Task: estimate the HSE06 hybrid DFT result for a Si vacancy with N in place of C beside it near the interface of SiO2 on the polar faces of 4H-SiC (3.2 Å deep in 4H-SiC, interface 1, Si-face (0001) 4H-SiC/SiO$_{2}$) (remark: one site in one model; a broken-symmetry spin state; this method missed its lab check).
Answer: ε(0/-1) − E$_{VBM}$, 4H-SiC 1.36 eV